Simulation summary

1. (01-12) surface of α-AlF3 at its pentacoordinate site, reaction Al(acac)2* + F* + Hacac(g) → Al(acac)3* + HF(g) at a top Al atom (originally bonded to 5 F), 1.92 nm² supercell: rev-vdW-DF2//r2SCAN+rVV10 (remark: not checked against measurements; a state may be metastable) reaction energy for uptake of the ligand 1.35 eV
2. ZrF4 in amorphous form, reaction Zr(hfac)* + F* + Hhfac(g) → Zr(hfac)2* + HF(g) at a top Zr atom (originally bonded to 6 F), 1.39 nm² supercell: ωB97M-V//r2SCAN+rVV10 (remark: not checked against measurements; crowded by its periodic images; one site of one small amorphous model) reaction energy for uptake of the ligand -0.67 eV
3. bare (0001) surface of α-Al2O3, reaction Al(HCOO)2* + HCOOH(g) → Al(HCOO)3* + H* (on O) at a top Al atom (originally bonded to 3 O), 1.37 nm² supercell: HSE06-D3(BJ)//r2SCAN+rVV10 (remark: not checked against measurements) reaction energy for uptake of the ligand -2.11 eV
4. amorphous AlOF, reaction Al(NH3)* + NH3(g) → Al(NH3)2* at a top Al atom (originally bonded to 4 F and 2 O), in a rebuilt form of the surface, 1.39 nm² cell: r2SCAN+rVV10 (remark: not checked against measurements; a state may be metastable; one site of one small amorphous model) reaction energy for uptake of the ligand -0.28 eV